Simulation summary

compound & symmetry & case & theory & surface energy per unit area [J m-2] \\
\hline
Sc4IrCoNi2 & R-3m & (11-20) surface, 11.1 Å film & r²SCAN+rVV10 & 1.86 \\